First-principles data

crystal & space group & method & formation enthalpy [eV/atom] \\
\hline
YZrSb2 & R-3m & PET-OMAD-S (machine-learned potential) & -0.93 \\
NbTe3Se8 & C2/m & r2SCAN+D3(BJ) & -0.20 \\
NiAsTe & Pmn2$_{1}$ & SevenNet-l3i5 (machine-learned potential) & -0.23 \\
Hf2RhAu3 & P4mm & r2SCAN-L & -0.64 \\
Hf$_{3}$Se$_{2}$ & I4/mmm & LDA & -1.01 \\
V$_{2}$AlZn$_{5}$ & C222 & HSE06 & -0.11 \\
ordered GaP$_{0.4}$Sb$_{0.6}$ & R3m & PBEsol & -0.16 \\
InGa$_{3}$N$_{3}$As & P3m1 & PBEsol & -0.14 \\
Mg$_{2}$GeZn$_{2}$O$_{5}$ & R3m & r2SCAN & -1.85 \\
CsRb$_{2}$MgBr$_{5}$ & Immm & mBEEF & -1.98 \\
Po3TeSe8 & P2/m & PET-MAD-S 1.6+D3(BJ) (machine-learned potential) & -0.13 \\
SrZn$_{3}$Al$_{4}$ & P4/mmm & PBEsol & -0.17 \\